| Crystal | System | Theory | Remark | Result |
|---|---|---|---|---|
| BEt3 adsorbed on α-cristobalite SiO2(101) with 4.9 single silanols per nm² | coverage 0.61 per nm², intact | HSE06-D3//r²SCAN+rVV10 | the same calculation in r2SCAN+rVV10 missed its lab check | energy of adsorption, negative when adsorption is favorable -0.56 eV |
| SiMe3Cl adsorbed on Si(111), with one H on each top Si atom | coverage 0.87 per nm², intact | r²SCAN+rVV10 | not checked against measurements | energy of adsorption, negative when adsorption is favorable -0.27 eV |
| Mo((CH3)3CN)2(N(CH3)2)2 adsorbed on Mo(110) precovered with 4.6 H per nm² | 1.75 nm² cell | RPBE//rev-vdW-DF2 | the same calculation in rev-vdW-DF2 missed its lab check on clean surfaces | Ead (negative = bound) -0.33 eV; coverage-induced change in adsorption energy from the clean surface (positive if weaker) 0.11 eV |
| Mo(NMe2)4 adsorbed on bare Ru(0001) | coverage 0.99 per nm², intact | rev-vdW-DF2 | the same calculation in r2SCAN+rVV10 missed its lab check | energy of adsorption, negative when adsorption is favorable -3.83 eV |
| BuNH2 adsorbed on hydroxylated α-Al2O3(0001), with 15.3 bridging OH per nm² | coverage 0.73 per nm², intact | HSE06-D3//r²SCAN+rVV10 | not checked against measurements | energy of adsorption, negative when adsorption is favorable -0.80 eV |
| thiophene adsorbed on amorphous Si3N4 with 4.3 NH2 and 4.3 NH per nm² | coverage 0.86 per nm², intact | rev-vdW-DF2//r²SCAN+rVV10 | not checked against measurements; one small patch, and a learned potential made the glass; the surface is metastable, as it has a lower form | energy of adsorption, negative when adsorption is favorable -0.49 eV |
| BuSH adsorbed on amorphous HfO2 with 6.7 OH per nm² | coverage 0.84 per nm², intact | ωB97M-V//r²SCAN+rVV10 | not checked against measurements; one small patch, and a learned potential made the glass | energy of adsorption, negative when adsorption is favorable -1.16 eV |
| adsorbed SiCl2 on W(110) | - | RPBE//rev-vdW-DF2 | the same calculation in rev-vdW-DF2 missed its lab check; some starts fell apart, so it may be short-lived | Ead (negative = bound) -2.14 eV; E_form (ref. HCl(g), SiH4(g), H2(g)) -2.22 eV |
| Rh(acac)3 adsorbed on Rh(111) precovered with 3.8 CO per nm² | 1.57 nm² cell, acac: acetylacetonate | RPBE//rev-vdW-DF2 | the same calculation in rev-vdW-DF2 missed its lab check on clean surfaces | Ead (negative = bound) 1.65 eV; coverage-induced change in adsorption energy from the clean surface (positive if weaker) 0.10 eV |